Calculated properties

Task: estimate the PET-MAD-S 1.6+D3(BJ) (machine-learned potential) result for Zn_Cd[0] in monoclinic ordered Cd0.4Zn0.6S0.2Se0.8 [C2, no. 5] (pure-element reservoirs, 40-atom supercell).
Answer: energy of formation -0.20 eV